Calculated properties

1. Si, Al_Si, q = -1, without phonon-carrier scattering: r2SCAN + T-matrix and Boltzmann transport (remark: this method missed its lab check on dopants that give free carriers) defect concentration for a 10% reduction in lattice thermal conductivity at 300 K 4.7e+19 cm⁻³
2. bixbyite In₂O₃, Pd_In, In site with S₆ symmetry, charge state +1, free-carrier scattering neglected: r2SCAN + T-matrix and Boltzmann transport (remark: this method missed its lab check on dopants that give free carriers; the defect's scattering is probably a little low) defect concentration for a 10% reduction in lattice thermal conductivity at 300 K 2.2e+20 cm⁻³
3. wurtzite AlN (P63mc), O on N's site, charge -1, O relaxed off the site, no free-carrier scattering, averaged over directions: HSE06 (partly with r2SCAN force constants) + T-matrix and Boltzmann transport (remark: the same calculation in r2SCAN missed its lab check on dopants that give free carriers; the defect's scattering is probably a little low) defect concentration for a 10% reduction in lattice thermal conductivity at 300 K 2.7e+18 cm⁻³, defect concentration for a 50% reduction in lattice thermal conductivity at 300 K 4.3e+19 cm⁻³
4. ZnInGaO₄ (R3m, rhombohedral), Cr_In, charge-neutral defect with 3 unpaired electrons, ordered configuration, averaged over crystal directions: r2SCAN + T-matrix and Boltzmann transport (remark: this method missed its lab check; leaves out scattering by the defect's spin or reorientation; the real, disordered material conducts heat much less well) defect concentration for a 10% reduction in lattice thermal conductivity at 300 K 1.9e+20 cm⁻³
5. bromellite (BeO), Zn_Be, defect charge q = 0, orientation-averaged: r2SCAN + T-matrix and Boltzmann transport (remark: this method missed its lab check) defect concentration for a 10% reduction in lattice thermal conductivity at 300 K 7.1e+18 cm⁻³, defect concentration for a 50% reduction in lattice thermal conductivity at 300 K 9.2e+19 cm⁻³
6. 4H-SiC (P63mc), Mg on C's site, 4H polytype, quasi-cubic (k) C site, charge +2, 2 unpaired electrons, Mg relaxed off the site, no free-carrier scattering, averaged over directions: HSE06 (partly with r2SCAN force constants) + T-matrix and Boltzmann transport (remark: the same calculation in r2SCAN missed its lab check on dopants that give free carriers; the defect's scattering is probably a little low; leaves out scattering by the defect's spin or reorientation; may not be converged in the phonon mesh; from a small supercell, whose images affect the defect strongly) defect concentration for a 10% reduction in lattice thermal conductivity at 300 K 2.2e+18 cm⁻³, defect concentration for a 50% reduction in lattice thermal conductivity at 300 K 3.8e+19 cm⁻³
7. MgO (Fm-3m), Br on O's site, charge +1, no free-carrier scattering: HSE06 (partly with r2SCAN force constants) + T-matrix and Boltzmann transport (remark: the same calculation in r2SCAN missed its lab check on dopants that give free carriers; the defect's scattering is probably a little low) defect concentration for a 10% reduction in lattice thermal conductivity at 300 K 2e+19 cm⁻³, defect concentration for a 50% reduction in lattice thermal conductivity at 300 K 3.4e+20 cm⁻³
8. GaN, Mn_Ga, charge state -1, 5 unpaired electrons, free-carrier scattering neglected, directionally averaged: r2SCAN + T-matrix and Boltzmann transport (remark: this method missed its lab check on dopants that give free carriers; the defect's scattering is probably a little low; leaves out scattering by the defect's spin or reorientation) defect concentration for a 10% reduction in lattice thermal conductivity at 300 K 2.3e+19 cm⁻³, defect concentration for a 50% reduction in lattice thermal conductivity at 300 K 3.2e+20 cm⁻³
9. GaP, Hᵢ, q = +1, without phonon-carrier scattering: PBEsol (partly with r2SCAN force constants) + T-matrix and Boltzmann transport (remark: the same calculation in r2SCAN missed its lab check on dopants that give free carriers; the defect's scattering is probably a little low; rough, as an atom is too loosely held to be harmonic) defect concentration for a 10% reduction in lattice thermal conductivity at 300 K 9.9e+17 cm⁻³, defect concentration for a 50% reduction in lattice thermal conductivity at 300 K 2.4e+19 cm⁻³
10. zinc blende BP (F4̄3m, cubic), Cᵢ, charge state +1, 1 unpaired electron, free-carrier scattering neglected: PBEsol (partly with r2SCAN force constants) + T-matrix and Boltzmann transport (remark: the same calculation in r2SCAN missed its lab check on dopants that give free carriers; leaves out scattering by the defect's spin or reorientation; from a small supercell, whose images affect the defect strongly) defect concentration for a 10% reduction in lattice thermal conductivity at 300 K 2.3e+18 cm⁻³, defect concentration for a 50% reduction in lattice thermal conductivity at 300 K 4e+19 cm⁻³
11. zinc-blende GaAs (F-43m), Ag on Ga's site, charge -2, no free-carrier scattering: HSE06 (partly with r2SCAN force constants) + T-matrix and Boltzmann transport (remark: the same calculation in r2SCAN missed its lab check on dopants that give free carriers; the defect's scattering is probably a little low) defect concentration for a 10% reduction in lattice thermal conductivity at 300 K 5.9e+18 cm⁻³, defect concentration for a 50% reduction in lattice thermal conductivity at 300 K 1.5e+20 cm⁻³
12. cubic diamond (C), Zr_C, neutral charge state: PBEsol (partly with r2SCAN force constants) + T-matrix and Boltzmann transport (remark: the same calculation in r2SCAN missed its lab check; from a small supercell, whose images affect the defect strongly) defect concentration for a 10% reduction in lattice thermal conductivity at 300 K 9.7e+17 cm⁻³, defect concentration for a 50% reduction in lattice thermal conductivity at 300 K 1.5e+19 cm⁻³
13. sapphire (Al₂O₃), Br_O, defects of charge +1, no scattering by free electrons or holes, mean over crystal directions: PBEsol (partly with r2SCAN force constants) + T-matrix and Boltzmann transport (remark: the same calculation in r2SCAN missed its lab check on dopants that give free carriers; the defect's scattering is probably a little low) defect concentration for a 10% reduction in lattice thermal conductivity at 300 K 2.5e+19 cm⁻³, defect concentration for a 50% reduction in lattice thermal conductivity at 300 K 4.1e+20 cm⁻³
14. c-BN, Fᵢ, q = -1, without phonon-carrier scattering: PBEsol (partly with r2SCAN force constants) + T-matrix and Boltzmann transport (remark: the same calculation in r2SCAN missed its lab check on dopants that give free carriers; the defect's scattering is probably a little low) defect concentration for a 10% reduction in lattice thermal conductivity at 300 K 4.4e+18 cm⁻³, defect concentration for a 50% reduction in lattice thermal conductivity at 300 K 6.3e+19 cm⁻³
15. β-Ga2O3 (C2/m), interstitial H, charge +1, no free-carrier scattering, averaged over directions: HSE06 (partly with r2SCAN force constants) + T-matrix and Boltzmann transport (remark: the same calculation in r2SCAN missed its lab check on dopants that give free carriers; the defect's scattering is probably a little low) defect concentration for a 10% reduction in lattice thermal conductivity at 300 K 2.3e+20 cm⁻³
16. m-HfO₂, Sn_Hf, defect charge q = 0, orientation-averaged: PBEsol (partly with r2SCAN force constants) + T-matrix and Boltzmann transport (remark: the same calculation in r2SCAN missed its lab check; the host's anharmonic force constants fit less well than usual) defect concentration for a 10% reduction in lattice thermal conductivity at 300 K 2.4e+20 cm⁻³
17. zinc-blende GeSi (F-43m), Se on Ge's site, ordered model, charge +1, 1 unpaired electron, no free-carrier scattering: PBEsol (partly with r2SCAN force constants) + T-matrix and Boltzmann transport (remark: the same calculation in r2SCAN missed its lab check on dopants that give free carriers; leaves out scattering by the defect's spin or reorientation; from a small supercell, whose images affect the defect strongly; the real, disordered material conducts heat much less well) defect concentration for a 10% reduction in lattice thermal conductivity at 300 K 3.8e+18 cm⁻³, defect concentration for a 50% reduction in lattice thermal conductivity at 300 K 6.7e+19 cm⁻³
18. ZnO, La_Zn, defects of charge +1, no scattering by free electrons or holes, mean over crystal directions: r2SCAN + T-matrix and Boltzmann transport (remark: this method missed its lab check on dopants that give free carriers; the defect's scattering is probably a little low) defect concentration for a 10% reduction in lattice thermal conductivity at 300 K 5.3e+18 cm⁻³, defect concentration for a 50% reduction in lattice thermal conductivity at 300 K 1.3e+20 cm⁻³
19. zinc blende AlP, Ge_Al, q = +1, without phonon-carrier scattering: HSE06 (partly with r2SCAN force constants) + T-matrix and Boltzmann transport (remark: the same calculation in r2SCAN missed its lab check on dopants that give free carriers; the defect's scattering is probably a little low) defect concentration for a 10% reduction in lattice thermal conductivity at 300 K 1.4e+19 cm⁻³, defect concentration for a 50% reduction in lattice thermal conductivity at 300 K 1.9e+20 cm⁻³
20. c-BAs, Sn_B, q = +1, without phonon-carrier scattering: r2SCAN + T-matrix and Boltzmann transport (remark: this method missed its lab check on dopants that give free carriers) defect concentration for a 10% reduction in lattice thermal conductivity at 300 K 4.8e+17 cm⁻³, defect concentration for a 50% reduction in lattice thermal conductivity at 300 K 5.2e+18 cm⁻³
21. Ge, Siᵢ, neutral charge state: HSE06 (partly with r2SCAN force constants) + T-matrix and Boltzmann transport (remark: the same calculation in r2SCAN missed its lab check; from a small supercell, whose images affect the defect strongly) defect concentration for a 10% reduction in lattice thermal conductivity at 300 K 8.1e+18 cm⁻³, defect concentration for a 50% reduction in lattice thermal conductivity at 300 K 1.4e+20 cm⁻³
22. AlAs, S_As, q = +1, without phonon-carrier scattering: r2SCAN + T-matrix and Boltzmann transport (remark: this method missed its lab check on dopants that give free carriers; the defect's scattering is probably a little low) defect concentration for a 10% reduction in lattice thermal conductivity at 300 K 1.1e+19 cm⁻³, defect concentration for a 50% reduction in lattice thermal conductivity at 300 K 2e+20 cm⁻³
23. AlSb, Niᵢ, neutral charge state: HSE06 (partly with r2SCAN force constants) + T-matrix and Boltzmann transport (remark: the same calculation in r2SCAN missed its lab check) defect concentration for a 10% reduction in lattice thermal conductivity at 300 K 5.3e+18 cm⁻³, defect concentration for a 50% reduction in lattice thermal conductivity at 300 K 7.6e+19 cm⁻³
24. β-Si₃N₄ (P6₃/m, hexagonal), vacancy on N's site, N 2c site on the threefold axis, +1 charge state, free-carrier scattering neglected, directionally averaged: HSE06 (partly with r2SCAN force constants) + T-matrix and Boltzmann transport (remark: the same calculation in r2SCAN missed its lab check on dopants that give free carriers; the defect's scattering is probably a little low; this method makes the pure crystal's conductivity far too high; a defect's relative effect may be much too large; a lower structure may have been missed; this charge state may not be the stable one) defect concentration for a 10% reduction in lattice thermal conductivity at 300 K 6.5e+18 cm⁻³, defect concentration for a 50% reduction in lattice thermal conductivity at 300 K 1.1e+20 cm⁻³
25. m-ZrO₂, As_Zr, defects of charge -1, no scattering by free electrons or holes, mean over crystal directions: PBEsol (partly with r2SCAN force constants) + T-matrix and Boltzmann transport (remark: the same calculation in r2SCAN missed its lab check on dopants that give free carriers; the defect's scattering is probably a little low; the host's anharmonic force constants fit less well than usual) defect concentration for a 10% reduction in lattice thermal conductivity at 300 K 1.2e+20 cm⁻³